Relaxed structures from a DFT study of In on Hf's site near the interface of amorphous HfO2 on amorphous InGaZn4O7

They can include metastable forms and reference structures, such as a clean host or a free molecule. Learned potentials proposed many of the starting structures, and made any amorphous part.

A periodic cell (Ga22Hf79In23O314Zn88, charge -1), relaxed in HSE06:
526
Lattice="11 11 0 -11 11 0 0 0 26.5684" pbc="T T T"
O 7.287 11.722 0.009
O -6.699 8.654 0.116
O 3.006 6.711 0.573
O -0.065 7.127 0.589
O 2.913 17.48 0.622
O -0.048 18.086 0.55
In 1.805 13.42 0.703
In 1.605 2.579 0.816
O 6.639 8.865 0.91
O -1.356 9.525 0.901
O -1.337 20.489 0.866
O -4.32 8.954 0.953
Zn -0.054 10.946 0.99
Zn 0.096 21.852 1.044
Zn -3.675 7.122 1.135
O 1.76 10 1.144
Zn 5.713 12.793 1.13
Zn -3.659 18.046 1.096
O 1.484 4.582 1.338
O 1.391 15.359 1.345
O -4.828 5.544 1.387
Zn -8.222 8.373 1.433
Zn -5.103 12.804 1.357
O -4.864 16.53 1.356
Zn 2.628 8.376 1.534
O -9.201 9.989 1.512
O -5.84 10.995 1.517
O 5.213 10.952 1.534
In 7.879 10.427 1.607
In -3.115 10.504 1.588
Zn 4.395 6.103 1.919
Zn 4.403 17.077 1.924
O 0.048 1.687 1.991
Zn 3.326 11.114 1.952
O -0.072 12.61 2.027
Zn -7.689 11.06 2.131
Zn -0.882 7.948 2.18
Zn -0.833 18.939 2.169
O -3.14 12.429 2.287
O -8.259 12.903 2.431
Zn 5.419 9.173 2.544
O 2.694 12.876 2.516
Zn -5.549 9.173 2.578
O -5.504 14.165 2.636
O -2.084 4.04 2.679
Zn -4.062 4.303 2.685
Ga -1.649 13.354 2.739
O 5.649 13.916 2.677
O -2.06 15.118 2.665
Zn -4.037 15.351 2.691
O -2.574 7.211 2.808
O 4.074 7.871 2.787
O -2.566 18.195 2.761
Ga -1.47 2.365 2.854
O -6.849 7.792 2.865
O 8.543 11.837 2.911
Zn 1.493 5.161 3.141
Zn 1.5 16.1 3.104
O 3.494 5.449 3.565
O 6.91 9.839 3.62
O -3.956 9.942 3.593
O 3.523 16.351 3.555
O 0.17 17.476 3.64
Zn 1.133 1.78 3.739
O 0.126 6.466 3.665
Zn 1.027 12.876 3.681
In -7.197 14.244 3.718
In 3.843 14.197 3.686
O -0.741 9.154 3.919
O 3.919 10.581 3.922
O -0.801 20.141 3.9
O -6.927 10.485 3.958
In -1.943 5.663 4.126
In -1.905 16.673 4.108
O 1.792 3.569 4.375
Zn -2.8 8.649 4.433
Zn 8.148 8.566 4.358
Zn 9.629 11.027 4.398
Zn -5.194 11.247 4.414
Zn 5.703 11.242 4.377
O 1.762 14.546 4.396
O -1.03 12.884 4.502
O -0.785 1.969 4.6
O -3.891 4.853 4.604
Ga 3.558 7.018 4.635
O 2.152 8.356 4.552
O -3.863 15.846 4.621
Ga 3.595 17.992 4.608
O 2.192 19.348 4.606
Zn -0.862 10.948 4.712
Ga 0.397 18.975 4.734
Ga 0.376 7.922 4.777
Ga 2.719 10.037 5.136
O -9.502 11.347 5.084
O 1.266 11.308 5.086
O -5.982 13.069 5.066
O 4.997 13.093 5.09
Ga -8.187 10.012 5.154
Zn -4.607 14.344 5.487
Zn 6.401 14.347 5.508
O 5.066 7.416 5.61
O -2.707 7.168 5.676
O -5.938 7.381 5.664
O -2.724 18.155 5.659
Zn 1.076 15.689 5.847
Zn 1.085 4.664 5.869
O -0.922 4.959 5.871
O -0.926 15.96 5.857
Zn -4.481 17.137 6.032
Zn -1.359 3.052 6.15
Zn -4.472 6.139 6.051
O -2.084 10.414 6.119
O 8.85 10.48 6.075
Zn -1.414 14.06 6.085
O 2.435 6.106 6.219
O 2.436 17.085 6.189
O -4.978 10.836 6.404
O 5.972 10.874 6.383
O 0.093 18.939 6.55
Ga 1.219 1.321 6.619
O 0.096 7.919 6.585
Ga 1.183 12.349 6.636
Zn 5.359 8.987 6.715
O -3.21 13.414 6.748
Zn -5.658 8.939 6.814
Zn -6.312 12.292 6.797
Zn 4.658 12.332 6.808
O 7.795 13.438 6.752
O 0.565 2.999 6.942
O -7.671 9.495 6.894
O 3.281 9.5 6.853
Ga 7.649 11.531 6.947
O 0.493 14.004 6.909
O -5.609 15.543 6.883
O 5.395 15.522 6.896
Ga -3.305 11.496 6.956
Zn -0.833 20.604 7.225
In -1.524 6.553 7.331
In -1.52 17.571 7.303
Zn -0.804 9.566 7.373
O 2.84 12.125 7.414
Zn 3.727 5.301 7.496
Zn 1.999 7.679 7.547
O -8.119 12.13 7.456
Zn 3.741 16.327 7.465
Zn 2.045 18.698 7.498
O 0.139 0.283 7.694
O 0.116 11.307 7.719
O -3.338 5.525 8.014
O -3.324 16.515 8.011
O 6.329 8.343 8.332
O -4.7 8.329 8.419
In -4.381 14.663 8.413
In 6.599 14.683 8.443
Ga -8.3 10.461 8.494
Ga 2.668 10.469 8.464
O -5.72 13.036 8.516
O 5.234 13.059 8.532
Zn 0.679 3.887 8.725
O -0.291 5.57 8.729
Zn 0.652 14.906 8.696
O -0.305 16.595 8.729
O -1.639 19.436 8.664
O 3.488 6.905 8.839
O -1.603 8.399 8.757
O 1.461 9.11 8.836
O -3.289 11.252 8.764
O 7.669 11.275 8.753
O 3.516 17.882 8.762
O 2.648 4.165 8.898
O 2.615 15.167 8.919
O 1.511 20.079 8.856
Zn -7.664 13.353 9.203
Zn 3.313 13.375 9.235
Ga 0.271 0.917 9.427
Ga 0.266 11.938 9.448
Zn 4.639 8.361 9.45
In -4.242 6.501 9.606
O -6.782 10.25 9.641
O 4.195 10.259 9.591
Zn -5.232 11.533 9.627
Zn 5.735 11.558 9.626
In -4.235 17.46 9.603
Zn -6.419 8.313 9.664
O -0.286 2.587 9.808
In -3.285 9.351 9.834
In 7.676 9.359 9.778
O -8.94 11.779 9.846
O 2.064 11.787 9.845
O -0.287 13.611 9.813
O -5.627 15.912 10.028
O 5.376 15.943 10.072
In -0.127 19.931 10.156
In -0.06 8.96 10.297
In 3.326 5.519 10.449
O -0.862 10.911 10.412
O 10.125 10.877 10.365
Zn -2.709 12.356 10.45
O -3.603 14.128 10.407
O 7.362 14.119 10.416
In 3.322 16.563 10.427
Ga -0.697 5.93 10.457
Zn 8.257 12.343 10.454
Ga -0.708 16.922 10.464
O 6.07 7.988 10.835
O -2.541 6.122 10.864
O -4.764 8.05 10.928
O -2.551 17.111 10.881
O 0.552 7.136 11.037
O -6.914 13.111 11.041
O -4.055 11.013 11.117
O 6.892 10.989 11.096
O 4.064 13.119 11.071
O 0.475 18.186 11.054
Zn -5.412 14.358 11.348
Zn 5.563 14.378 11.382
O -2.079 19.877 11.446
O -1.997 8.886 11.503
In 3.341 10.99 11.544
Zn -2.557 4.275 11.611
O -7.26 7.339 11.58
In -7.646 11.019 11.55
Zn -2.542 15.262 11.635
O -0.559 4.555 11.7
O -0.521 15.566 11.713
Zn -0.227 2.619 11.765
Zn -0.231 13.623 11.774
O 1.606 9.814 11.931
O -9.388 9.923 11.998
O 2.321 4.613 12.07
O 3.723 6.925 12.055
Zn 2.01 19.054 12.09
Zn 2.054 7.957 12.155
Zn 9.49 10.592 12.238
O 2.432 15.722 12.152
Zn -1.546 10.63 12.283
O -1.899 12.609 12.335
O 9.096 12.573 12.297
Zn -8.244 13.686 12.41
Zn 2.74 13.709 12.403
Zn -2.715 7.402 12.508
Zn -2.665 18.396 12.528
Ga -5.823 8.024 12.585
Ga 5.185 7.951 12.562
O 4.734 9.735 12.567
O -6.228 9.829 12.638
O 1.024 1.87 12.992
Zn -4.555 10.821 12.978
Zn 6.393 10.776 12.956
O 1.037 12.838 12.964
Zn 0.57 5.428 13.069
Zn 0.6 16.468 13.081
O -5.84 15.021 13.162
O 5.143 14.996 13.218
O -4.465 7.033 13.406
O 6.577 7.048 13.402
O -2.824 4.076 13.528
O 3.75 11.912 13.474
O -7.282 12.002 13.469
Zn 3.493 5.112 13.618
O -2.802 15.106 13.554
Zn 1.062 10.846 13.697
Zn -9.938 10.882 13.723
O 1.478 18.145 13.711
O 1.387 7.106 13.754
O -4.43 12.64 13.829
O 6.541 12.603 13.812
Zn 3.478 15.961 13.837
Zn -4.5 5.101 13.937
O -1.475 6.651 13.857
O -0.787 9.963 13.933
Ga 8.27 13.248 13.858
Ga -2.7 13.281 13.915
Zn -4.499 16.108 13.949
O -1.41 17.657 13.853
O -0.783 20.953 13.902
Zn -0.274 8.086 14.348
O -3.789 9.596 14.315
O 7.19 9.604 14.322
Zn -0.215 19.105 14.323
O 2.959 3.236 14.423
O 2.921 14.127 14.411
O -0.074 4.252 14.626
O -6.481 8.144 14.628
Zn 4.093 10.24 14.607
Zn -6.922 10.3 14.59
O -0.058 15.262 14.617
O 4.546 8.198 14.706
Hf 4.803 13.2 14.713
Hf -6.181 13.268 14.684
O -8.783 9.744 14.928
O 2.2 9.702 14.865
Hf 1.144 2.694 14.993
Hf 1.088 13.643 15.01
O 9.287 12.499 15.191
O -1.649 12.552 15.237
Hf -1.755 5.232 15.298
Hf -1.728 16.241 15.305
O 3.118 5.761 15.433
Hf 2.588 7.708 15.384
Hf 8.784 10.287 15.433
Hf 2.607 18.707 15.394
Hf -4.457 7.846 15.523
Hf 6.536 7.859 15.534
Hf -2.216 10.29 15.455
O 3.041 16.734 15.55
O -3.763 5.876 15.589
O 0.971 11.799 15.593
O -10.028 11.861 15.624
O -3.737 16.9 15.593
O -6.226 11.71 16.017
O 4.79 11.665 16.044
O -5.89 14.79 16.049
O 0.657 7.918 16.143
O -2.519 8.324 16.14
O 5.013 14.743 16.086
O 0.666 18.887 16.117
O -2.499 19.322 16.13
O -2.855 3.733 16.199
O -2.827 14.752 16.219
O 7.585 11.399 16.642
O -3.446 11.459 16.579
O -0.732 9.944 16.738
O -0.695 20.948 16.687
O 1.827 3.31 16.824
O 1.809 14.259 16.808
Hf -9.656 10.248 16.882
Hf 1.33 10.206 16.872
O -1.231 5.988 17.048
O -5.608 6.581 17.013
O 5.393 6.576 17.015
O -5.133 9.119 16.988
O 5.896 9.09 17.044
Hf 3.362 4.653 17.125
O 2.943 8.755 17.128
O -1.212 16.979 17.079
O -8.052 8.729 17.161
Hf 8.733 13.074 17.213
Hf 3.34 15.6 17.244
Hf -2.279 13.088 17.27
Hf -4.43 4.689 17.363
Hf -4.41 15.734 17.359
Hf -0.827 7.941 17.539
Hf -0.819 18.953 17.504
Hf 5.845 11.05 17.706
Hf -5.167 11.092 17.667
O -0.777 3.477 18.031
O 1.947 11.64 18.069
O -9.08 11.68 18.111
O -0.752 14.467 18.064
Hf -6.492 7.929 18.183
Hf 4.468 7.928 18.18
O -0.892 1.001 18.336
O 2.941 6.242 18.323
O -0.865 12.002 18.325
O 7.223 13.803 18.317
O -3.734 13.948 18.376
O 3.007 17.237 18.445
Hf 0.881 2.291 18.516
Hf 0.906 13.227 18.518
O -6.136 15.301 18.48
O 4.888 15.261 18.555
O 0.521 20.216 18.64
O -3.336 5.767 18.686
O 0.545 9.195 18.659
O -3.305 16.869 18.753
O -2.185 19.64 18.935
O -2.203 8.661 18.955
O -6.28 9.907 18.969
O 4.691 9.882 18.988
O -3.551 11.38 19.038
O 7.406 11.222 19.119
O 2.276 3.819 19.214
Hf -1.469 5.086 19.15
O 0.116 6.604 19.15
O -5.945 12.531 19.189
O 2.326 14.79 19.166
Hf -1.398 16.087 19.167
O 0.186 17.637 19.198
O 5.082 12.489 19.27
Hf -1.735 10.631 19.612
Hf 9.28 10.606 19.61
O 5.568 7.356 19.83
O -5.382 7.452 19.873
Hf 1.757 5.691 20.065
Hf -6.843 14.271 20.065
Hf 1.801 16.636 20.13
Hf 4.153 14.23 20.163
Hf -3.355 18.562 20.191
Hf -3.354 7.725 20.332
Hf 7.167 12.995 20.344
O -2.384 3.596 20.378
Hf -3.795 13.066 20.385
O 0.578 2.01 20.512
Hf 1.123 8.952 20.518
O 0.699 12.902 20.501
O -2.31 14.647 20.451
Hf 1.104 19.863 20.472
Hf -6.639 11.032 20.557
Hf 4.393 10.996 20.61
O 2.658 7.558 20.652
O -8.593 10.362 20.673
O 2.426 10.44 20.672
O -0.015 15.596 20.711
O -0.121 4.653 20.762
O 2.65 18.517 20.807
O -2.118 6.356 20.927
O 8.924 12.117 20.903
O -2.034 12.182 20.891
O -2.007 17.358 20.911
O -0.246 10.367 21.019
O -0.168 21.368 21.038
O 5.881 14.442 21.143
O -5.126 14.544 21.058
O 3.49 4.979 21.218
O -7.687 12.726 21.154
O 8.357 9.48 21.297
O -2.758 9.571 21.276
O 3.409 12.692 21.32
O 3.387 15.801 21.332
O -4.872 11.577 21.447
O 6.164 11.538 21.543
Hf -0.854 13.734 21.521
Hf -1.026 2.748 21.578
Hf -6.32 7.429 21.736
Hf 4.651 7.36 21.683
O 4.821 9.393 21.812
O -6.257 9.481 21.863
Hf -9.436 11.816 21.877
O -0.146 7.917 21.998
O -0.053 18.923 22.026
O 6.747 7.817 22.072
Hf 1.652 11.776 22.07
O -4.288 7.99 22.206
O 1.348 5.899 22.329
Hf -0.854 5.886 22.45
O 1.312 16.808 22.389
Hf -0.869 16.895 22.501
Hf 6.744 9.892 22.567
O -5.313 5.923 22.671
Hf -4.387 10.053 22.695
O -3.385 13.509 22.708
O 7.791 13.574 22.74
O 1.36 9.688 22.847
O 1.484 13.878 22.828
O 1.612 3.107 22.89
O 5.525 5.932 22.87
Hf -1.053 9.95 22.925
Hf -1.056 20.878 22.905
O -0.2 1.136 23.001
O -9.611 9.71 23.011
O -0.227 12.078 23.02
Hf -4.572 15.106 22.967
Hf 6.436 15.115 23.012
Hf 2.821 4.568 23.122
O -0.774 3.937 23.219
O -0.823 14.926 23.188
Hf 2.648 15.397 23.247
O 3.466 7.596 23.34
O -7.418 7.505 23.415
Hf 1.425 7.727 23.41
O -2.826 16.512 23.399
Hf 1.534 18.639 23.438
O -2.78 5.524 23.478
O -2.744 10.942 23.58
O 8.251 10.888 23.607
O -6.47 14.442 23.574
O -8.527 11.876 23.73
O 4.494 14.548 23.65
O -2.165 8.363 23.838
O -2.16 19.278 23.785
O 2.641 11.637 23.946
Hf 7.065 7.109 24.149
Hf -3.881 7.154 24.16
O -5.356 11.622 24.258
O -0.137 6.688 24.444
O 6.179 8.954 24.363
Hf 0.408 2.518 24.538
O -4.925 8.964 24.51
O 5.639 11.837 24.529
O -0.092 17.747 24.45
Hf -3.404 12.537 24.621
Hf 7.722 12.562 24.627
Hf 0.232 13.484 24.579
O 2.524 5.731 24.779
O -0.218 9.78 24.831
Hf -6.983 12.864 24.843
O 2.374 16.788 24.765
O -0.308 20.757 24.838
Zn -1.936 4.235 24.918
Hf 4.007 12.96 24.934
Zn -2.053 15.257 24.939
Hf -9.224 10.437 24.994
O 7.076 14.611 25.002
O -3.974 14.674 24.968
O -1.533 2.195 25.188
O -1.67 13.18 25.2
O 2.173 14.19 25.229
O -5.405 6.239 25.302
Hf 3.822 7.391 25.348
O 1.776 8.246 25.324
O 2.042 19.433 25.274
O 5.533 6.376 25.436
O 2.323 2.961 25.462
Hf -7.149 7.201 25.462
Hf 1.989 10.374 25.453
O -0.043 4.215 25.723
Hf -1.111 8.15 25.65
O -0.241 15.234 25.707
Hf -1.148 19.102 25.657
O -7.41 11.064 25.83
O 3.858 9.338 25.901
O -2.793 17.962 25.909
O 0.799 0.938 26.023
O -2.793 7.061 25.951
In 5.723 10.23 26.037
O 0.679 12.007 26.014
Hf -5.51 10.199 26.083
Hf 1.104 5.755 26.294
O -3.821 11.433 26.338
Zn -5.23 15.493 26.265
Zn 5.866 15.537 26.269
O -6.015 13.68 26.389
Hf 1.047 16.599 26.358
O 3.182 11.851 26.453
O 4.762 13.985 26.5
